First-principles data

PBEsol predicts that Sr5CaAg4Li2 [C2/m, no. 12] has a θ_D from elastic constants of 180.1 K.

PBEsol+D3(BJ)-ATM predicts that ScInS2 [P63/mmc] has a lowest zone-centre optic mode frequency (negative when imaginary) of 41.20 1/cm.

SevenNet-l3i5 (machine-learned potential) predicts that MoFe2InN [P4/mmm] has a lowest zone-centre optic mode frequency (negative when imaginary) of -121.4 1/cm.

PBEsol predicts that Pt5Al [Cmmm, no. 65] has a K_0 of 263 GPa.

HISS gives La7In [Fm-3m, no. 225] (+4.5% [110] uniaxial strain) a theoretical band gap E_g of 0.00 eV.

LDA gives hexagonal PdTe (-0.75% [0001] uniaxial strain) (remark: doubtful) a Fermi-surface average of v_F of 5.760 10⁵ m/s.

r2SCAN-L predicts that wurtzite GaN [P63mc] (+6.75% shear strain between [1-100] and [11-20]) has a strain energy E_s of 16.74 meV per atom and a shear stress of 7.234 GPa.

PBEsol predicts that Ga6P2AsSb3 [P3m1] has an E_f of -0.19 eV/atom.

OFR2 predicts that Zr3Hf2AlC2 [P3m1, no. 156] (keeping the Zr3Ta2AlC2 lattice) has a mean density of states in a window of roughly ±0.2 eV centred on E_F of 0.399 states/eV per atom.

r2SCAN predicts that AgHg2AlTe4 [I-42m, no. 121] (6 GPa) (remark: without LO-TO splitting) has an ω_max(Γ) of 342 1/cm.

r2SCAN predicts that CaAl2B2O7 [R32, no. 155] (4 GPa) has a volumetric strain of -3.412 %.

MACE-MPA-0+D3(BJ) (machine-learned potential) gives K2Ag2ZrSe4 [C2/m] (remark: without LO-TO splitting) an ω_max(Γ) of 188 1/cm.

PBEsol predicts that TiAuCuZn [F-43m, no. 216] has a mean density of states in a window of roughly ±0.2 eV centred on E_F of 0.455 states/eV per atom, a Fermi-surface average of v_F of 3.932 10⁵ m/s, a G_Hill of 33.30 GPa, a VRH Young's modulus of 93.14 GPa, a stiffness matrix element C11 of 161.2 GPa and a stiffness matrix element C12 of 149.1 GPa.

r2SCAN predicts that TiRhPdCu [Pmmm, no. 47] has a shear sound speed (polycrystalline) of 3.045 km/s and a θ_D from elastic constants of 423.1 K.

PBEsol gives TiFeCoGa [F-43m, no. 216] a stiffness matrix element C44 of 133.5 GPa, a Poisson's ratio from the Hill-averaged bulk and shear moduli of 0.258, a longitudinal sound velocity v_l (polycrystalline) of 6.816 km/s, a shear sound speed (polycrystalline) of 3.891 km/s and a θ_D from elastic constants of 566.1 K.

PET-OMAD-S (machine-learned potential) predicts that HfIrCu [Cmcm, no. 63] (remark: without LO-TO splitting) has an ω_max(Γ) of 239 1/cm.

PET-OMat-S (machine-learned potential) predicts that K2N3Br [P4/mbm] has a G_Hill of 10.25 GPa, a VRH Young's modulus of 25.70 GPa, a stiffness matrix element C11 of 41.39 GPa, a stiffness matrix element C12 of 26.00 GPa, a stiffness matrix element C13 of -7.40 GPa and a stiffness matrix element C33 of 53.49 GPa.

HSE06 gives RbNaCdF6 [P312, no. 149] (remark: doubtful: a missing or small moment may come from starting with too little spin, or none) a lowest zone-centre optic mode frequency (negative when imaginary) of -364.2 1/cm.

HSE06 gives SrCa4CdSe6 [C2/m] a theoretical lowest direct band-gap energy E_dir of 2.893 eV.

HSE06+BSE predicts that 10H-SiC [P3m1, no. 156] (+1% equibiaxial strain in (10-10), other strain components zero) has an index of refraction n at a wavelength of 589 nm accounting for electron-hole attraction of 2.656. When unstrained SiC (moissanite, P63mc) is measured, the refractive index is 2.69 (single crystal).

PBEsol gives Ti2Pd [Fmmm, no. 69] a mean density of states in a window of roughly ±0.4 eV centred on E_F of 0.767 states/eV per atom and a highest zone-center phonon frequency of the computed cell of 319.8 1/cm.

HISS gives ZrTiV4Mo6 [C2/m, no. 12] a mean density of states in a window of roughly ±0.4 eV centred on E_F of 0.776 states/eV per atom, a highest zone-center phonon frequency of the computed cell of 297.4 1/cm and a formation energy referenced to the Cmmm phases of TiV2Mo3 and ZrV2Mo3 of 7.669 meV per atom.

PBEsol gives NiW3B4 [Cm, no. 8] (under +3.6% shear between [100] and [010]) a mean density of states in a window of roughly ±0.2 eV centred on E_F of 0.387 states/eV per atom, a strain energy E_s of 7.523 meV per atom and a shear stress of 6.826 GPa.

r2SCAN gives InGa4As2Sb3 [R3m, no. 160] (+1.5% [0001] uniaxial strain, lateral dimensions fixed) (remark: without LO-TO splitting) an ω_max(Γ) of 248 1/cm.